Calculated properties

Crystal & Symmetry & System & Theory & Remark & Result \\
\hline
amorphous indium gallium zinc oxide with an atomic ratio of In:Ga:Zn = 3:1:1 & - & O atom (bonded to 2 In and 1 Ga; 3.73 Å from the defect) at an O vacancy with one H 2.8 Å away (charge -1; as H on metal; the missing O was bonded to 3 In and 1 Ga; the metals nearest to the vacant site are Ga at 1.4 Å, In at 2.0 Å, In at 2.5 Å, In at 3.6 Å and Ga at 3.9 Å) & r²SCAN & such values missed their lab check; a learned potential made the glass; metals trap two of the electrons, and in HSE06 such forms are almost never as stable as charge +1 & quadrupole coupling C_Q of ¹⁷O 5.34 MHz; field-gradient asymmetry η 0.37 \\
RhSi & Pnma & Sb on Si's site & PBEsol on r²SCAN geometries & not checked against measurements & solution energy (against bulk Sb and bulk Si) 1.55 eV \\
gaseous AsFCl & - & name: chlorofluoroarsenic & binary-encounter-Bethe (BEB) theory on G0W0 levels//ωB97X-D3(BJ) & not checked against measurements & total electron-impact ionization cross section at 70 eV 7.96 Å²; total electron-impact ionization cross section at 100 eV 7.78 Å²; total electron-impact ionization cross section at 200 eV 6.21 Å²; total electron-impact ionization cross section at 500 eV 3.68 Å²; total electron-impact ionization cross section at 1000 eV 2.23 Å² \\
Si vacancy near the Si$_{2}$N$_{2}$O/Si(001) interface & - & 2.3 Å into the Si from interface 1, at a site bonded to 4 Si & HISS & one site in one model; one charge is only metastable; a nearby site is lower; a lower state of another sort isn't counted; includes a wider rearrangement of the stack; not converged with the cell's size; the same calculation in HSE06 missed its lab check & transition level above valence band of Si (0/-2) 1.66 eV \\
Pt-doped Σ11 (113)[1-10] symmetric tilt grain boundary in fcc Cu & - & most stable site, one solute atom per 0.85 nm² & r²SCAN & - & shortest Pt-Cu distance from the solute 2.58 Å; Bader charge of the Pt solute -0.72 e; Voronoi volume of the Pt solute 12.7 Å³ \\
a free-standing (101) film of 8 cation layers cut from polar orthorhombic (Pca21) Hf0.5Zr0.5O2 & - & polar axis c, Hf and Zr in alternate planes, with 3 NH3 taken up on each face per 37 Å² cell & one-shot HSE06 on r²SCAN+rVV10 orbitals and geometries & not checked against measurements; it may have no barrier to the lower form; some molecules are loosely bound and turn easily; sensitive to the arrangement of H; only metastable; the k-mesh can miss a band edge & ionisation energy (polarization's positive face) 4.06 eV; ionisation energy (polarization's negative face) 5.15 eV; electron affinity (polarization's positive face) 0.87 eV; electron affinity (polarization's negative face) 1.96 eV; calculated band gap (counting any surface states) 3.19 eV \\
ZnTe (zinc telluride) & - & hydrogen interstitial, net spin 0 μB at charge +1 and 1 μB at charge 0 & DD-r²SCAN & one charge is never the lowest (negative U) & mass-weighted displacement ΔQ between the charge states (+1/0) 4.28 amu^½ Å; largest displacement of an atom between the charge states (+1/0) 0.32 Å \\
the aqueous conversion of [TaO(C9H6NO)(OH)3]⁻ (distorted octahedral, singlet, ligand bound by 1 phenolic O and 1 ring N) to [Ta(C9H6NO)(OH)5]⁻ (octahedral, singlet, ligand bound by 1 phenolic O) & - & balanced by liquid water; ligand, in any protonation state: 8-hydroxyquinolinate & r²SCAN-D4/SMD//B3LYP-D4 with no outer waters & not checked against measurements & standard Gibbs energy change at 25 °C 29.4 kJ/mol \\
amorphous InGaZnO$_{4}$ with a low mass density of 5.24 g cm⁻³ & - & Zn atom (with a share of the trapped electrons; neighbours O at 2.05, 2.05 and 2.08 Å; nearest metal Ga at 2.59 Å; 1.52 Å from the defect) at an O vacancy with one H 2.4 Å away (charge -1; as H on metal; the missing O was bonded to 1 Ga and 2 Zn; the metals nearest to the vacant site are Zn at 1.5 Å, Ga at 1.6 Å, Zn at 1.6 Å, Zn at 3.5 Å and Ga at 3.6 Å) & r²SCAN & not checked against measurements; a learned potential made the glass; metals trap two of the electrons, and in HSE06 such forms are almost never as stable as charge +1; without the cell's charged background, about 0.2 eV higher per unit of positive charge; with the core hole its sign may differ & initial-state Zn 1s binding-energy shift (relative to its element's mean in the defect-free film) 0.48 eV; initial-state Zn 1s binding-energy shift (relative to the same atom without the defect) 0.93 eV \\
ordered Mg$_{0.5}$Zn$_{0.5}$Se & P-4m2 & tin incorporated on the selenium sublattice, an ordered alloy & G0W0 from r²SCAN + r²SCAN+rVV10 relaxation energies & an unsure finite-size correction; the host's gap may be too narrow; not converged with the cell's size; not checked against measurements & transition level above valence band (+3/+1) 1.16 eV \\
product complex of Al(N(CH$_{3}$)$_{2}$)3 + CH$_{3}$SH → Al(N(CH$_{3}$)$_{2}$)2(CH$_{3}$S) + HN(CH$_{3}$)$_{2}$ (gas-phase protolysis) & - & singlet & r²SCAN-D4//ωB97X-D3(BJ) & not checked against measurements & enthalpy at 298 K relative to the separated reactants -134.0 kJ/mol \\
adsorbate-free monoclinic WO$_{3}$(001) & - & reaction N2H4 → NHNH2* + H* (dissociative adsorption), 1.08 nm² cell & rev-vdW-DF2//r²SCAN+rVV10 & not checked against measurements; a structure isn't fully relaxed; charge probably enters the slab's conduction band, so it's sensitive to the k-mesh and method; its electronic state is in doubt & reaction energy (from the separated reactants to the product, at the best site found) -0.78 eV \\